Calculated properties

## MoS4Zr [Pmma, No. 51], neutral missing S atom (next to 1 Mo and 2 Zr), 24 atoms per supercell, pure elements as reference
PBE+D3(BJ) results
E_f: 2.40 eV